First-principles data

(101) orthorhombic Tb2Al surface (space group Pnma)
functional: r²SCAN
vacuum work function: 3.3 eV

CePtZn (space group Pnma), (101) surface
functional: r²SCAN
vacuum work function: 2.9 eV

(230) orthorhombic Nd11Au4In9 surface (space group Cmmm)
functional: r²SCAN
vacuum work function: 3.5 eV

(001) orthorhombic W2Mo3Si3 surface (space group Ibam)
functional: r²SCAN
vacuum work function: 4.3 eV

(201) monoclinic Ca4Ni2RuC5 surface (space group C2), NM calculation
functional: r²SCAN
vacuum work function: 3.1 eV

hexagonal TiAs (titanium arsenide) (space group P63/mmc), (10-12) slab
functional: r²SCAN
vacuum work function: 3.6 eV

(01-12) rhombohedral Sb3Te2 surface (space group R-3m)
functional: r²SCAN
vacuum work function: 4.3 eV

(100) orthorhombic perovskite SrNbO3 surface
functional: r²SCAN
vacuum work function: 2.8 eV

(20-1) monoclinic Y4Ni2GaGe4 surface (space group C2/m), NM calculation
functional: r²SCAN
vacuum work function: 3.9 eV

Sr2Ho3Se6 (space group C2/m), (001) surface
functional: r2SCAN+rVV10
vacuum work function: 2.2 eV

(0001) rhombohedral Ti2PTe2 surface (space group R-3m)
functional: r2SCAN+rVV10
vacuum work function: 5.1 eV

(100) orthorhombic Mg2Pd3Au surface (space group Cmmm)
functional: r²SCAN
vacuum work function: 4.3 eV

(001) monoclinic Sc3Hf2N4 surface (space group C2/m)
functional: r²SCAN
vacuum work function: 3.7 eV

(111) orthorhombic Zr3Ga5 surface (space group Cmcm)
functional: r²SCAN
vacuum work function: 4.4 eV

LiTiPd6 (space group Fm-3m), (110) surface
functional: r²SCAN
vacuum work function: 4.4 eV

(311) tetragonal Sc2TiIr5B2 surface (space group P4/mbm)
functional: r²SCAN
vacuum work function: 4.4 eV

(10-12) hexagonal ThNbSi3 surface (space group P63/mmc)
functional: r²SCAN
vacuum work function: 4.0 eV

(11-20) rhombohedral Tm3MgRh4 surface (space group R-3m)
functional: r²SCAN
vacuum work function: 3.8 eV

(311) C15 YRh2 surface
functional: r²SCAN
vacuum work function: 3.8 eV

(100) tetragonal Sc3AgO surface (space group I4/mcm)
functional: r2SCAN+rVV10
vacuum work function: 2.8 eV

Sr4Ag3Mn2O4S4 (space group Ibam), (013) surface
functional: r²SCAN
vacuum work function: 3.8 eV

(081) orthorhombic Th5Cu6 surface (space group Cmmm)
functional: r²SCAN
vacuum work function: 3.5 eV

(10-14) rhombohedral Li5Sn2 surface (space group R-3m)
functional: r2SCAN+rVV10
vacuum work function: 3.3 eV

(100) monoclinic Sr7Bi23O40 surface (space group C2/m)
functional: r2SCAN+rVV10
vacuum work function: 2.2 eV

(22-1) monoclinic NbPd7 surface (space group C2/m)
functional: r²SCAN
vacuum work function: 4.9 eV

CaRh3Ge7 (space group R-3c), (0001) surface
functional: r2SCAN+rVV10
vacuum work function: 4.2 eV

(110) tetragonal Fe4Co5 surface (space group I4/mmm)
functional: r²SCAN
vacuum work function: 4.9 eV

ZrAsTe (space group Immm), (011) surface
functional: r2SCAN+D4
vacuum work function: 5.1 eV

(10-11) trigonal PrZn2P2 surface (space group P-3m1)
functional: r²SCAN
vacuum work function: 3.0 eV

(10-10) hexagonal YRh3 surface (space group P63/mmc)
functional: r²SCAN
vacuum work function: 3.7 eV

(101) orthorhombic Sr2Pd5Sb3 surface (space group Ibam)
functional: r²SCAN
vacuum work function: 4.0 eV

(31-3) monoclinic Co2Ge3 surface (space group C2/c)
functional: r²SCAN
vacuum work function: 4.6 eV